At the TM level, PtSn2HfS8 [P3m1, No. 156] shows an average electron effective mass of 0.59 m₀.
At the rev-vdW-DF2 level, PtZrHfS6 [P3m1, No. 156] shows an average electron effective mass of 0.59 m₀.
According to GAM, Zn4SbP3Cl4 [Cm, No. 8] has an average electron effective mass of 0.32 m₀.
At the r2SCAN meta-GGA level, bismuth niobate (BiNbO4) [Cmc2_1, No. 36] (-1% uniaxial strain parallel to [010]) (remark: doubtful: the result may have an error that comes from the set-up or the analysis) shows an average electron effective mass of 0.85 m₀.
According to HSE06 hybrid DFT, Be3HgS4 [P-43m] has an average electron effective mass of 0.23 m₀.
At the r²SCAN+D3(BJ) level, C8H8N2O2 [C2/c, No. 15] shows an average electron effective mass of 2.20 m₀.
According to r²SCAN+D3(BJ)-ATM, rubidium tetrathioarsenate (Rb3AsS4) [I-43m, No. 217] has an average electron effective mass of 0.84 m₀.
According to HSE06 hybrid DFT, ZrCaSeO6 [P312, No. 149] ((11-20) biaxial strain, ε = -1.6%) has an average electron effective mass of 0.56 m₀.